First-principles data

Task: estimate the MS2 result for SrTi₂SnS₆ in P4/mmm.
Answer: density of states within about 0.2 eV of the Fermi energy 0.199 states/eV per atom

Q: What does DFT-r2SCAN give for CdZn2SnSe2Te2 in Cmm2?
A: The calculated minimum direct band gap is 1.454 eV.

Task: estimate the MACE-MPA-0 (machine-learned potential) result for MnFePtNi in Pmmm (remark: not the ground state).
Answer: bulk modulus K 183 GPa

Task: estimate the DFT-PBE result for Pb2SbI in P4/mmm.
Answer: average volume per atom 36 Å3/atom

Q: What does DFT-PBE give for an ultrathin sheet of ordered ZnSe₀.₅Te₀.₅ (on the lattice of Sn2SeTe) (remark: doubtful: a control may not isolate what it is meant to, or may not be quite as described)?
A: The calculated minimum direct band gap is 1.524 eV.

Task: estimate the DFT-PBEsol result for ScTaO₄ in Pnc2.
Answer: conduction-band effective mass 1.38 m0

Task: estimate the PBE+rVV10L result for In3GaAs4 in P3m1 (remark: doubtful: it includes the strain energy of another functional's geometry).
Answer: E_f -0.2 eV/atom

Task: estimate the rigid-ion Morse (force field) result for Mg₂GeO₄ in P3̄m1 (+1.6% uniaxial strain along [11-20], other dimensions held).
Answer: E_strained − E_unstrained 1.253 meV/atom and applied uniaxial stress (σ > 0 for tension) 2.133 GPa

Task: estimate the DFT-PBEsol result for ordered Ga₀.₅Al₀.₅Sb in P3m1.
Answer: C44 22.85 GPa, Poisson's ratio (Voigt–Reuss–Hill average) 0.267, H_V (empirical estimate) 4.383 GPa, longitudinal sound velocity v_l (polycrystalline) 4.327 km/s, polycrystalline shear wave velocity 2.439 km/s and elastic-constant Debye temperature T_D 263.1 K
Experimentally, Ga0.5Al0.5Sb (alloy, F-43m) has a Knoop hardness of 335 kgf/mm² (polycrystal).

Q: What does DFT-PBEsol give for SmY in P6₃/mmc (remark: not the ground state)?
A: The longitudinal sound velocity v_l (polycrystalline) is 2.931 km/s, the polycrystalline shear wave velocity is 1.725 km/s and the elastic-constant Debye temperature T_D is 178.9 K.

Q: What does PW91 give for SbAlPAs in Pmm2 (remark: doubtful)?
A: The ⟨v_F⟩ is 7.424 10⁵ m/s.

Task: estimate the DFT-PBE result for ordered Mg₀.₂₅Zn₀.₇₅Te in Pmm2.
Answer: harmonic mean of the directional hole effective masses 0.228 m0

Q: What does LAK give for TiO₂ in Fd3̄m (-1.2% biaxial strain in the (001) plane)?
A: The calculated minimum direct band gap is 3.806 eV.
In the lab, unstrained TiO2 (anatase, I41/amd) shows a smallest direct gap of 3.5 eV.

Task: estimate the DFT (LDA) result for TlSe-type TlInTe₂ (+2% biaxial strain in the (110) plane, other dimensions held) (remark: doubtful: the gap is so narrow that the bands may be crossed or inverted).
Answer: calculated VBM–CBM gap 0.1 eV
In the lab, unstrained TlInTe2 (I4/mcm) shows a band gap of 0.86 eV (indirect).

Q: What does DFT-PBE give for Pb₂ZrSnO₆ in Pmm2?
A: The conduction-band effective mass is 0.37 m0.

Q: What does rSCAN give for an ultrathin sheet of ordered Hf₀.₅Zr₀.₅SnSe₄ (-1.5% biaxial strain in its plane)?
A: The calculated VBM–CBM gap is 0.0 eV.

Task: estimate the PET-MAD-S 1.6 (machine-learned potential) result for Sc2InAlN4 in I-4m2 (+0.8% biaxial strain in the (100) plane).
Answer: E_strained − E_unstrained 1.759 meV/atom and ⟨σ_∥⟩ (tension positive) 3.180 GPa

Q: What does DFT (LDA) give for TiSi2O6 in C222 (at 12 GPa) (remark: doubtful)?
A: The harmonic mean of the directional hole effective masses is 1.892 m0.

Task: estimate the DFT-PBEsol result for ordered PtGe₀.₅Si₀.₅ in Pmc2₁.
Answer: density of states within about 0.2 eV of the Fermi energy 0.238 states/eV per atom

Q: What does DFT-PBE give for Pb2ZrTiO6 in Amm2 (-1.5% biaxial strain in the (001) plane)?
A: The average volume per atom is 15 Å3/atom.

Q: What does DFT-PBEsol give for Ti₂CrMoAl₁₂ in P4/mmm (+0.75% uniaxial strain along [100])?
A: The density of states within about 0.4 eV of the Fermi energy is 0.425 states/eV per atom, the spin polarization around the Fermi energy is 2.83 %, the maximum atom-resolved spin moment is 1.704 Bohr magnetons, the E_strained − E_unstrained is 0.352 meV/atom and the applied uniaxial stress (σ > 0 for tension) is 1.132 GPa.

Q: What does r2SCAN+rVV10 give for BaMnO₂ in R3̄m?
A: The total magnetic moment per atom is 1.2 Bohr magnetons per atom.

Task: estimate the MACE-MPA-0 (machine-learned potential) result for Ca2ZrHfO6 in P4/mmm.
Answer: E_f -3.3 eV/atom

Task: estimate the PW91 result for AgAuO in P4/mmm (at 2.5 GPa).
Answer: average volume per atom 16 Å3/atom